{"formula": "monoclinic H3Nb2Se6Ta", "sg": "Cm, #8", "xc": "HSE06+D3", "highest zone-centre vibration of the computed cell [cm⁻¹]": 1348, "energy of mixing from TaSe2H and NbSe2H in the R3m structure [meV/atom]": -0.976}
{"formula": "trigonal GeSe2Sn2Te", "sg": "P3m1, #156", "xc": "PET-OMAD-S (machine-learned potential)", "lowest optical phonon at the zone centre (negative if imaginary) [cm⁻¹]": 48.63}
{"formula": "trigonal P2Rh2Sr", "sg": "P3221, #154", "xc": "PET-MAD-S 1.6 (machine-learned potential)", "remark": "without LO-TO splitting", "highest zone-center phonon [cm-1]": 444}
{"formula": "monoclinic Al3AsInSb3", "sg": "Cm, #8", "xc": "M06", "calculated smallest direct gap [eV]": 1.445}
{"formula": "tetragonal La4S3Sn", "sg": "I4/mmm, #139", "xc": "r2SCAN+D3(BJ)", "density of states within about 0.4 eV of the Fermi level [states/eV per atom]": 0.433}
{"formula": "tetragonal Cu2LaLuO2S2", "sg": "P4mm, #99", "xc": "SevenNet-0 (machine-learned potential)", "elastic constant C11 [GPa]": 162.6, "elastic constant C12 [GPa]": 58.35, "elastic constant C13 [GPa]": 64.54, "elastic constant C33 [GPa]": 134.3, "elastic constant C44 [GPa]": -1.80}
{"formula": "tetragonal beryllium oxide (BeO)", "sg": "I4/m, #87", "case": "ε_biax = +1.5% in the (001) plane", "xc": "PET-MAD-S 1.6+D3(BJ) (machine-learned potential)", "mean lattice thermal conductivity at 300 K [W/(m K)]": 93.03, "lattice thermal conductivity across the c axis at 300 K [W/(m K)]": 75.81, "lattice thermal conductivity along the c axis at 300 K [W/(m K)]": 127.5, "mean lattice thermal conductivity at 300 K with a single isotope of each element [W/(m K)]": 93.34, "measured": "unstrained BeO (P63mc): thermal conductivity 250 W/(m K) (substrate); unstrained BeO (bromellite, P63mc): thermal conductivity 370 W/(m K) (in the basal plane); unstrained BeO (wurtzite, P63mc): thermal conductivity 250 W/(m K) (ceramic)"}
{"formula": "trigonal Al2GaN2P", "sg": "P3m1, #156", "xc": "hybrid DFT (HSE06)", "remark": "doubtful: it includes the strain energy of another functional's geometry", "formation energy [eV/atom]": -0.62}